{"compound": "PbNi2LiF9", "space_group": "C2/c, no. 15", "method": "PBE+U", "ΔH_f [eV atom⁻¹]": -2.30}
{"compound": "CrPrC4", "space_group": "Cmmm, no. 65", "method": "PBE", "lattice parameter a [Å]": 6.221, "cell parameter along the b axis [Å]": 13.33, "c-axis length [Å]": 3.493}
{"compound": "InGa4As5", "space_group": "I-4", "method": "GFN1-xTB (tight binding)", "average volume per atom [Å3/atom]": 24.2}
{"compound": "SiGe", "space_group": "Imm2, no. 44", "method": "PBE", "computed minimum direct band gap [eV]": 0.461}
{"compound": "zinc-blende CdTe", "space_group": "F-43m", "method": "PBE+D3(BJ)", "bulk modulus B_0 [GPa]": 40, "experimental value": "bulk modulus = 42.4 GPa (cubic, 298 K)"}
{"compound": "PtMnCa3O6", "space_group": "R-3c, no. 167", "method": "r²SCAN", "largest on-site spin moment [Bohr magnetons]": 4.480}
{"compound": "Li2Ag2Sn2Sb3As", "space_group": "Fmm2", "system": "-1.6% biaxial strain in the (100) plane", "method": "PET-OMat-S (machine-learned potential)", "energy difference ΔE with respect to the unstrained lattice [meV per atom]": 2.686, "⟨σ_∥⟩ (tension positive) [GPa]": -0.975}
{"compound": "HfNF", "space_group": "F-43m", "method": "AM05", "computed minimum direct band gap [eV]": 4.140}
{"compound": "NbTa2C3", "space_group": "I4/mmm, no. 139", "method": "LDA", "remark": "doubtful: it includes the strain energy of another functional's geometry", "ΔH_f [eV atom⁻¹]": -0.68}
{"compound": "InGaAl2N4", "space_group": "P-42m", "method": "WC", "computed minimum direct band gap [eV]": 1.918}
{"compound": "CO2", "space_group": "P6422", "method": "GW (G₀W₀@PBE)", "computed band gap [eV]": 9.26}
{"compound": "WGe2SiO8", "space_group": "P3, no. 143", "method": "rev-vdW-DF2", "ΔH_f [eV atom⁻¹]": -1.97}
{"compound": "Sn2Ni3Sb2", "space_group": "Cm, no. 8", "system": "biaxially strained by -2% in the (001) plane", "method": "LDA", "average volume per atom [Å3/atom]": 17.0}
{"compound": "Pt2GeSi", "space_group": "Pmc21, no. 26", "method": "r²SCAN", "remark": "doubtful: it includes the strain energy of another functional's geometry", "ΔH_f [eV atom⁻¹]": -0.57}
{"compound": "SnGe3O8", "space_group": "Cmmm, no. 65", "system": "-4.5% [001] uniaxial strain", "method": "PBE", "electron band mass [mₑ]": 0.23}
{"compound": "NbCrN2", "space_group": "R-3m, no. 166", "system": "under 10 GPa pressure", "method": "PBEsol", "computed band gap [eV]": 0.00}
{"compound": "P-AuBr", "system": "biaxially strained by +1.2% in the (001) plane", "method": "HSE06", "computed minimum direct band gap [eV]": 2.283}
{"compound": "MoHfSi", "space_group": "P3m1, no. 156", "method": "PET-OMAD-S (machine-learned potential)", "lowest Γ-point phonon frequency excluding acoustic modes (imaginary reported as negative) [cm^-1]": 123.6}
{"compound": "Mg4Pb4S7Se", "space_group": "Cm, no. 8", "method": "PET-OMat-S (machine-learned potential)", "ΔH_f [eV atom⁻¹]": -0.89}
{"compound": "PbSi3C2Ge2", "space_group": "Cmm2, no. 35", "method": "GFN1-xTB (tight binding)", "bulk modulus B_0 [GPa]": 105}
{"compound": "Sc4InN5", "space_group": "R-3m", "system": "+0.75% uniaxial strain along [11-20]", "method": "r²SCAN", "directional harmonic mean hole mass ⟨1/m_h*⟩⁻¹ [mₑ]": 0.401, "energy difference ΔE with respect to the unstrained lattice [meV per atom]": 0.625, "uniaxial stress (+ tensile, − compressive) [GPa]": 2.652}
{"compound": "AlSc2N3", "space_group": "P-3m1, no. 164", "method": "PET-MAD-S 1.6 (machine-learned potential)", "average volume per atom [Å3/atom]": 10.3}
{"compound": "Ga4TeSeS2", "space_group": "P3m1, no. 156", "system": "biaxially strained by -2.4% in the (0001) plane", "method": "PBE+D3(BJ)", "computed minimum direct band gap [eV]": 0.380}
{"compound": "SnGe", "space_group": "I-4m2, no. 119", "method": "PBE", "lattice parameter a [Å]": 5.523, "c-axis length [Å]": 3.125, "mass per unit volume [g/cm3]": 6.667, "mean nearest-neighbour distance [Å]": 2.870, "shortest distance between tin and a neighbouring atom [Å]": 2.870}